At the r²SCAN-D4/SMD//B3LYP-D4 level, the aqueous cleavage of the Si-Si bond of Si(SiH3)F2-SiH3 (a cluster model of silicon) by HF2⁻ (6 further explicit waters, etchant at 1 mol/L, associative path) (remark: this method missed its lab check) shows a G_rel of the product complex (25 °C, reference: infinitely separated reactants) of -118.7 kJ mol⁻¹.

According to ωB97M-V/SMD//B3LYP-D4, OH⁻-induced Si–Si cleavage of Si(SiH₃)₂(OH)-SiH₃ in water (cluster model for Si) (4 further explicit waters, etchant at 1 mol/L, associative path) (remark: this method missed its lab check) has a G_rel of the product complex (25 °C, reference: infinitely separated reactants) of -105.1 kJ mol⁻¹.

At the r²SCAN-D4/SMD//B3LYP-D4 level, the aqueous cleavage of the Si-O bond of Si(C(CH3)3)(OH)2-OSiH3 (a cluster model of a low-k film or a silane's monolayer) by HF with H3O⁺ (3 further explicit waters, etchant at 1 mol/L, its parts already together, associative path) (remark: this method missed its lab check) shows a G_rel of the product complex (25 °C, reference: infinitely separated reactants) of 8.8 kJ mol⁻¹.

According to ωB97M-V/C-PCM//B3LYP-D4, the cleavage of the Zr-O bond in ZrF₃-OSi(OH)₃ (a model cluster for Zr silicate) by aqueous H₃PO₄ (3 further explicit waters, etchant at 1 mol/L, a path on which the metal first binds the new group) (remark: this method missed its lab check; includes the metal's uptake of water; the metal may hold too few waters; forms with a further bridge, which can be much lower, were left out) has a G_rel of the product complex (25 °C, reference: infinitely separated reactants) of -118.1 kJ mol⁻¹.

At the LC-ωPBE-D3(BJ)/SMD//B3LYP-D4 level, H₃PO₄-induced splitting of WO₂(OH)-OWO₂OH (WO₃ model cluster) at its W–O bond under aqueous conditions (1 further explicit water, etchant at 1 mol/L, a path on which the metal first binds the new group) (remark: this method missed its lab check; includes the metal's uptake of water; the metal may hold too few waters; forms with a further bridge, which can be much lower, were left out) shows a G_rel of the product complex (25 °C, reference: infinitely separated reactants) of -6.0 kJ mol⁻¹.

At the ωB97M-V/C-PCM//B3LYP-D4 level, H₃PO₄-induced splitting of Ge(OGeH₃)₂(OH)-OGeH₃ (GeO₂ model cluster) at its Ge–O bond under aqueous conditions (3 further explicit waters, etchant at 1 mol/L, associative path) (remark: this method missed its lab check) shows a G_rel of the product complex (25 °C, reference: infinitely separated reactants) of 17.2 kJ mol⁻¹.

At the LC-ωPBE-D3(BJ)/SMD//B3LYP-D4 level, acid hydrolysis of the Al–As bond in the AlAs cluster model AlCl₂(H₂O)-AsH₂ by aqueous H₃O⁺ (3 further explicit waters, etchant at 1 mol/L, hydrolysis) (remark: this method missed its lab check; includes the metal's uptake of water; the metal may hold too few waters) shows a G_rel of the product complex (25 °C, reference: infinitely separated reactants) of -82.3 kJ mol⁻¹.

At the ωB97M-V/SMD//B3LYP-D4 level, the aqueous In(OH)₂(H₂O)-OIn(OH)₂(H₂O) + Cl⁻ reaction (In–O cleavage, In₂O₃ cluster model) (3 further explicit waters, etchant at 1 mol/L, a path on which the metal first binds the new group) (remark: this method missed its lab check; a structure keeps a stray imaginary mode; includes the metal's uptake of water; the metal may hold too few waters; forms with a further bridge, which can be much lower, were left out) shows a G_rel of the product complex (25 °C, reference: infinitely separated reactants) of -34.2 kJ mol⁻¹.

At the r²SCAN-D4/SMD//B3LYP-D4 level, Hf–N bond cleavage in Hf(OH)₃-NH₂ (a cluster model of an oxidized hafnium nitride surface) by HF₂⁻ in aqueous solution (3 further explicit waters, etchant at 1 mol/L, a path on which the metal first binds the new group) (remark: this method missed its lab check; includes the metal's uptake of water; the metal may hold too few waters) shows a G_rel of the product complex (25 °C, reference: infinitely separated reactants) of -176.2 kJ mol⁻¹.

At the ωB97M-V/SMD//B3LYP-D4 level, HF-induced splitting of In(OH)₂(H₂O)-PH₂ (InP model cluster) at its In–P bond under aqueous conditions (3 further explicit waters, etchant at 1 mol/L, a path on which the metal first binds the new group) (remark: this method missed its lab check; includes the metal's uptake of water; the metal may hold too few waters) shows a G_rel of the product complex (25 °C, reference: infinitely separated reactants) of -4.8 kJ mol⁻¹.

According to ωB97M-V/C-PCM//B3LYP-D4, the reaction of the SiGe model cluster Ge(OH)₃-SiH₃ with OH⁻ and N(CH₃)₄⁺ in water that breaks the Ge–Si bond (3 further explicit waters, etchant at 1 mol/L, its parts already together, associative path) (remark: this method missed its lab check) has a G_rel of the product complex (25 °C, reference: infinitely separated reactants) of -39.5 kJ mol⁻¹.

According to ωB97M-V/SMD//B3LYP-D4, Si–O bond cleavage in water of the SiON model cluster Si(NH₂)(OH)₂–OSiH₃ by HF₂⁻ accompanied by NH₄⁺ (3 further explicit waters, etchant at 1 mol/L, its parts already together, associative path) (remark: this method missed its lab check) has a G_rel of the product complex (25 °C, reference: infinitely separated reactants) of -21.1 kJ mol⁻¹.